Simulation summary

cubic tungsten (W) (Im-3m) by rSCAN => second-order elastic constant C44 149.6 GPa, isotropic Poisson ratio (VRH) 0.290, isotropic aggregate V_P 5.267 km s⁻¹, v_t (polycrystal) 2.866 km s⁻¹, elastic Debye temperature θ_D 378.1 K [expt.: C44 = 151 GPa (bcc, single crystal, 298 K), Poisson's ratio = 0.28 (bcc), longitudinal speed of sound = 5200 m/s (typical value), transverse speed of sound = 2887 m/s (293 K), Debye temperature = 310 K (bcc, 298 K)]
rhombohedral ordered CrAl0.5Ga0.5O3 (R3) by PET-OMat-S (machine-learned potential) (remark: not the ground state) => second-order elastic constant C44 114.4 GPa, isotropic Poisson ratio (VRH) 0.273, isotropic aggregate V_P 8.383 km s⁻¹, v_t (polycrystal) 4.681 km s⁻¹, elastic Debye temperature θ_D 723.9 K